Formula  Method  Remark  Migration energy of the Pd–vacancy pair on Ru sites along [0001] [eV]  Migration energy of the Pd–vacancy pair on Ru sites along [45̄10] [eV]  Em of the Pd interstitial/interstitialcy along [0001] [eV]
Pd diffusion along the Σ7 (21-30)[0001] symmetric tilt grain boundary in hcp Ru  r2SCAN meta-GGA  this method missed its lab check  1.97  2.71  2.01